CoAg (space group R-3m) (external pressure of 6 GPa) was studied in GGA-PBE, where its Fermi-level density of states equals 0.989 states/eV per atom, its average Fermi velocity equals 3.601 10⁵ m/s, its spin polarization ratio near the Fermi energy equals -71.54 % and its highest spin magnetic moment among all atomic sites equals 1.776 Bohr magnetons.
PbGe (space group F-43m) was studied in GGA-PBE, where its Fermi-level density of states equals 0.148 states/eV per atom and its average Fermi velocity equals 7.845 10⁵ m/s.
Within GGA-PBE, PdNi (space group R-3m) is found to have a Fermi-level density of states of 1.650 states/eV per atom, an average Fermi velocity of 2.855 10⁵ m/s, a spin polarization ratio near the Fermi energy of -82.63 % and a highest spin magnetic moment among all atomic sites of 0.859 Bohr magnetons.
Ba2HgFeS4 (space group P4/mmm) (+0.5% equibiaxial strain in (110)) was studied in GGA-PBE, where its Fermi-level density of states equals 0.312 states/eV per atom, its spin polarization ratio near the Fermi energy equals -79.04 % and its highest spin magnetic moment among all atomic sites equals 2.984 Bohr magnetons.
TiW (space group Cmmm) was studied in AM05+SOC, where its Fermi-level density of states equals 1.464 states/eV per atom and its average Fermi velocity equals 3.738 10⁵ m/s.
Within GGA-PBEsol, CaCu5-type GdCu5 is found to have a Fermi-level density of states of 0.623 states/eV per atom and a spin polarization ratio near the Fermi energy of 7.54 %.
Within LDA, SnReS2Se2 (space group P3m1) (-3% uniaxial deformation along [11-20]) is found to have a Fermi-level density of states of 0.479 states/eV per atom.
CaZrSi2 (space group Amm2) (+1% equibiaxial strain in (001)) was studied in GGA-PBEsol, where its Fermi-level density of states equals 0.482 states/eV per atom, its average Fermi velocity equals 4.048 10⁵ m/s, its E_strained − E_unstrained equals 2.873 meV/atom and its mean in-plane stress σ∥ (positive = tensile) equals 2.287 GPa.
C15 TiCo2 (space group Fd-3m) (under uniaxial strain of +3% in the [001] direction, other dimensions fixed) was studied in GGA-PBE, where its Fermi-level density of states equals 1.586 states/eV per atom, its E_strained − E_unstrained equals 11.01 meV/atom and its applied uniaxial stress (σ > 0 for tension) equals 9.014 GPa.
TaSiC2 (space group P63mc) (external pressure of 6 GPa) was studied in GGA-PBE, where its Fermi-level density of states equals 0.363 states/eV per atom.
TiNbGeSi3 (space group C2) was studied in r²SCAN, where its Fermi-level density of states equals 0.244 states/eV per atom.
Within rev-vdW-DF2, NbMoS2Se2 (space group P3m1) is found to have a Fermi-level density of states of 0.508 states/eV per atom.